Crystal, Symmetry, System, Method, "Migration barrier for interstitial F⁻ along the easiest path, by HSE06 [eV]"
TaBO4, I41/amd, "ion: F, by: interstitial, charge: -1, directions: 1", "a search for hops corrected in HSE06 (with a learned potential, which alone relaxed some or all structures)", 0.30